Computed values

[rev-vdW-DF2] Si3H8 adsorbed on Si-terminated tetragonal MoSi2(112) precovered with 3.6 (Cp) per nm², lateral cell area: 1.65 nm² (remark: the search may have missed a lower arrangement of the layer): longest Si-H bond length within the adsorbate = 1.50 Å, longest Si-Si bond length within the adsorbate = 2.35 Å